Ir₄GaGe₃ (R3); Meep, on r2SCAN+rVV10; contrast of the mask's dense lines: 96.6 %; mask's difference in best focus between two pitches: 5.2 nm
MnOsAl₄ (P4/mmm); Meep, on r2SCAN; contrast of the mask's dense lines: 92.1 %; mask's difference in best focus between two pitches: 7.1 nm
RhPdIn₂ (Fm3̄m); Meep, on r2SCAN+rVV10; contrast of the mask's dense lines: 96.8 %; mask's difference in best focus between two pitches: 5.8 nm
La₈BiS₇ (Fm3̄m); Meep, on r2SCAN; contrast of the mask's dense lines: 97.8 %; mask's difference in best focus between two pitches: 5.9 nm
Zr₃Ta₂Si₃O (P6₃/mcm); Meep, on r2SCAN; contrast of the mask's dense lines: 96.5 %; mask's difference in best focus between two pitches: 5.3 nm
Bi5Se8 (F-43m); Meep, on r2SCAN; contrast of the mask's dense lines: 93.4 %; mask's difference in best focus between two pitches: 15.1 nm
MnNi4Al2Si (R-3m); Meep, on r2SCAN; contrast of the mask's dense lines: 96.7 %; mask's difference in best focus between two pitches: 5.6 nm
Mn₂Ni₈Ga₄AlSi (R3̄m); Meep, on r2SCAN; contrast of the mask's dense lines: 96.0 %; mask's difference in best focus between two pitches: 5.5 nm